DFT results

DFT (PBEsol) predicts that rhombohedral Zr2FeAl3 [R-3m] (parallel spin alignment) has a unit-cell parameter a of 5.235 angstrom, a unit cell dimension c of 12.45 angstrom, a density of 5.381 g/cm³ and a mean NN distance of 2.701 angstrom.